First-principles data

According to HSE06, the EuLi2GeS4(1 0 0) surface (space group No. 121) (outermost layer 2 S, subsurface Li2EuGe, from the bulk band edges) has a VBM depth below vacuum of 6.25 eV.
At the r2SCAN+rVV10 level, the GaCs6Sb3(1 0 -1) surface (space group No. 11) (outermost layer Cs, subsurface 2 Cs, Sb, Cs and 2 Sb) shows an outward shift δz of outer Cs atoms with respect to mid-slab of -0.22 Å.
At the HSE06 level, the YNaO2(1 1 0) surface (space group No. 15) (outermost layer Na, subsurface O, from the bulk band edges) shows a VBM depth below vacuum of 5.41 eV.
At the DD-RSH-CAM level, O vacancy in Si5O(PO4)6 (space group R-3) (site 18f at 0.06 0.21 0.96) shows a (2+/0) charge transition level above the VBM of 5.03 eV, a (2+/0) charge transition level below the CBM of 5.88 eV, a (0/−) charge transition level above the VBM of 9.40 eV, a (0/−) charge transition level below the CBM of 1.51 eV, a (−/2−) charge transition level above the VBM of 10.06 eV and a (−/2−) charge transition level below the CBM of 0.85 eV.
At the r²SCAN level, a neutral missing Zr atom (VZr) in Al3Zr3N (space group No. 227) (Zr-rich regime) shows an E_form of 3.79 eV.
According to r²SCAN, the (131) surface of MgSc5N6 (space group C2/m) (ending in MgSc5N6 over MgSc5N6) has an outward shift δz of outer N atoms with respect to mid-slab of -0.02 Å, an outward shift δz of outer Sc atoms with respect to mid-slab of -0.05 Å and an outward shift δz of outer Mg atoms with respect to mid-slab of -0.10 Å.
At the r²SCAN level, the (001) surface of SrLaZn10 (space group Pmmm) (ending in SrZn over Zn and, on the other side, ending in Zn over 2 Zn) shows a mean surface energy γ of 0.94 J/m2 and an average tensile surface stress (τ_11 + τ_22)/2 of 1.1 N/m.
At the r²SCAN level, Mg4CuO5 (space group No. 12) shows an enthalpy of formation of -2.50 eV per atom.
According to r2SCAN with HSE06 band edges, a missing Bi atom (VBi) in ε-Bi2O3 has a number of unpaired electrons (q = +3) of 0.00, a number of unpaired electrons (q = +2) of 1, a number of unpaired electrons (q = +1) of 2, a number of unpaired electrons (q = 0) of 1, a number of unpaired electrons (q = -1) of 0.00 and a number of unpaired electrons (q = -3) of 0.00.
According to PBE0, F on O's site next to a vacancy of Y in cubic Y2O3 (space group Ia-3) (remark: the host may rearrange around F_O–v_Y(+2); the host may rearrange around F_O–v_Y(+1)) has a (2+/+) charge transition level above the VBM of 1.09 eV.
At the r²SCAN level, the B2 BePd(1 0 0) surface (outermost layer Be, subsurface Pd) shows an E_vac − E_F of 3.22 eV.
According to r2SCAN+rVV10, the Sr3Ba3As2P4(11-20) surface (space group No. 189) (outermost layer Sr, subsurface 2 Sr, from the bulk band edges) (remark: The ionisation energy lies outside the usual range, so it may be wrong) has an electron affinity χ of 1.22 eV.